DFT results

According to r2SCAN+rVV10, a free-standing (-111) film of 6 cation layers cut from monoclinic (P21/c) HfO2 (with 2 H2O taken up on each face, doped with 1 Si for Hf per 44 Å² cell, dopants in the outermost cation layer) (remark: not checked against measurements; includes a lasting rearrangement of the host) has a dissolution energy of SiO2 (α-cristobalite) with formation of monoclinic HfO2 of 0.821 eV per Si.